{"compound": "(110) Cs2MnCl6 surface", "space_group": "Fm-3m", "system": "7.2 Å film", "method": "HSE", "electron affinity [eV]": 5.27}
{"compound": "(11-20) FrLuSe2 surface", "space_group": "R-3m", "system": "10.3 Å film", "method": "r²SCAN", "electron affinity [eV]": 1.96}